Calculated properties

| crystal | space group | case | lab value | method | remark | result |
|---|---|---|---|---|---|---|
| Sc5CO5 | C2/m | neutral O vacancy (site 3 of 3), 33-atom cell | - | hybrid DFT (HSE06) | - | electronic density of states near the Fermi level (within about 0.4 eV) 0.167 states/eV per atom |
| Al₂Ga₅Sb₇ | I4̄m2, tetragonal | substitutional As impurity at the Sb site (site 4 of 4), site fraction 1/14 | - | DFT (r2SCAN) | - | unit cell dimension a 4.329 angstrom; c-axis lattice parameter 42.68 angstrom; average nearest-neighbor distance at the 4-coordinate dopant site 2.514 angstrom; volumetric strain based on volume per atom -1.593 % |
| AgPt₂S₄ | I4₁/amd, tetragonal | substitutional Cl impurity at the S site, site fraction 1/16 | - | DFT (r2SCAN) | - | c-axis lattice parameter 10.38 angstrom; average nearest-neighbor distance at the 4-coordinate dopant site 2.801 angstrom; volumetric strain based on volume per atom 1.248 % |
| SrPb2Te2Se | C2/m | - | - | hybrid DFT (HSE06) | - | calculated density 6.861 g/cm³; average nearest-neighbor distance ⟨dNN⟩ 3.194 angstrom; unit cell dimension a 23.77 angstrom; b lattice parameter 4.565 angstrom; c-axis lattice parameter 7.909 angstrom; interaxial angle β in the conventional cell 109.4 deg |
| CaF2 | P42/mnm | - | CaF2 (Fm-3m): Poisson's ratio = 0.284 (273.1 K, Hill average of single-crystal constants) | PBE0 | - | elastic stiffness c44 26.63 GPa; ν_VRH 0.335 |
| TaMnCo2 | Fm-3m | (110) surface, 6.2 Å film | - | vdW-DF-C09 | doubtful: it includes the strain energy of another functional's geometry | surface energy γ 3.0 J/m2 |
| Rh₃Nb₂Mg(110) surface | P4/mmm, tetragonal | d_slab = 4.1 Å | - | hybrid DFT (HSE06) | - | WF 4.1 eV |
| Al₄Co₂Rh | R3̄m, rhombohedral | - | - | DFT (PBEsol) | - | lowest zone-centre optic mode frequency (negative when imaginary) 156.5 cm⁻¹ |
| Zr2Ni2Sn | P42/mnm | (100) surface, 10.5 Å film | - | vdW-DF | doubtful: it includes the strain energy of another functional's geometry | surface energy γ 1.8 J/m2 |
| Pt7Ni2 | P-31m | - | - | hybrid DFT (HSE06) | - | calculated bandgap energy 0.0 eV |
| Nb₄Ta₄ZrHf₃ | Cm, monoclinic | - | - | PET-OMat-S (machine-learned potential) | - | cell volume per atom 20 Å^3/atom |
| Al₂Ga₃P₂As₃ | Cm, monoclinic | substitutional Si impurity at the Al site (site 2 of 2), site fraction 1/6 | - | mBEEF | doubtful: it includes the strain energy of another functional's geometry | substitution energy 2.3 eV |
| Ge11Si | P31m | neutral Ge vacancy (site 2 of 5), 72-atom cell | - | DFT (r2SCAN) | - | mean radial displacement of the defect's first coordination shell (positive outward) -0.289 angstrom; maximum atomic displacement in the host lattice 0.306 angstrom |
| Rh2O3(II)-type Fe₂O₃ | - | substitutional P impurity at the O site (site 1 of 2), site fraction 1/24 | - | DFT (PBEsol) | - | electronic density of states near the Fermi level (within about 0.4 eV) 0.808 states/eV per atom; spin polarisation of the electronic states near the Fermi level -75.57 %; net spin magnetisation per cell 16.98 Bohr magnetons; maximum site-projected spin moment 1.160 Bohr magnetons |
| Sn₂NiPd | P3̄m1, trigonal | - | - | DFT (r2SCAN) | - | calculated bandgap energy 0.0 eV |
| Pd₂Ni₂FeZr | Imm2, orthorhombic | - | - | DFT (LDA) | doubtful: it includes the strain energy of another functional's geometry | formation energy from the elements -0.2 eV/atom |